formula, symmetry, system, theory, remark, result
magnesium antimonide Mg₅Sb, "Cmmm, orthorhombic", "Li atom occupying a Mg lattice site (site 2 of 3), 1 in 30", r²SCAN+rVV10, -, DOS within ~0.4 eV of EF 0.362 states/eV per atom
Pt-Au-Ag compound Pt₁₆Au₂Ag₉, "C2/m, monoclinic", far pair, MS1, -, DOS within ~0.4 eV of EF 0.921 states/eV per atom
barium platinum boride BaPt₄B₄, "I4/m, tetragonal", "Ga atom occupying a B lattice site, 1 in 12", hybrid DFT (HSE06), -, DOS within ~0.4 eV of EF 0.197 states/eV per atom
Hf₆Si₂P, "P31m, trigonal", "neutral vacant Si site, 54-atom cell", DFT (PBEsol), -, DOS within ~0.4 eV of EF 0.455 states/eV per atom
Sc-Hf-Mo compound ScHfMo₄, "F4̄3m, cubic", "Ta atom occupying a Mo lattice site, 1 in 16", DFT (r2SCAN), -, DOS within ~0.4 eV of EF 0.842 states/eV per atom
niobium titanium carbide NbTi₅C₆, "P3̄m1, trigonal", -, r²SCAN+D3(BJ), -, DOS within ~0.4 eV of EF 0.199 states/eV per atom
KV3Sb5, P6/mmm, -, DFT (LDA), -, DOS within ~0.4 eV of EF 0.623 states/eV per atom
ruthenium oxide RuO₂, "Pa3̄, cubic", "Ga atom occupying a Ru lattice site, 1 in 8", DFT (r2SCAN), -, DOS within ~0.4 eV of EF 0.526 states/eV per atom
NiOsAl4B4, P4/m, -, TASK, -, DOS within ~0.4 eV of EF 0.202 states/eV per atom
La2AgSi2, P4/mbm, "neutral B interstitial, 30-atom cell", hybrid DFT (HSE06), -, DOS within ~0.4 eV of EF 0.406 states/eV per atom
hafnium silicide Hf₃Si₂, "P4/mbm, tetragonal", "Pd atom occupying a Si lattice site, 6.25% Pd", BEEF-vdW, -, DOS within ~0.4 eV of EF 0.697 states/eV per atom
Mg6ZnGa, Fmmm, "Au substituting for Mg (next to 2 Ga, 8 Mg and 2 Zn), 1 in 24", SG4, -, DOS within ~0.4 eV of EF 0.392 states/eV per atom
Sr2RhPtN, P4/mmm, "As substituting for N, 1 in 6", DFT (r2SCAN), -, DOS within ~0.4 eV of EF 0.375 states/eV per atom
Zr-Co-Cu compound ZrCo₄Cu, "F4̄3m, cubic", "Cd atom occupying a Cu lattice site, 1 in 4", optB86b-vdW, -, DOS within ~0.4 eV of EF 1.243 states/eV per atom; DOS spin polarization near EF -55.51 %; net spin magnetic moment per cell 16.43 μB; maximum local spin moment 1.170 μB
trigonal BaSi₂, -, "neutral interstitial H atom, 27-atom cell", DFT (LDA), doubtful, DOS within ~0.4 eV of EF 0.288 states/eV per atom
L12 Cu₃Pd, "Pm3̄m, cubic", -, DFT (LDA), -, DOS within ~0.4 eV of EF 0.409 states/eV per atom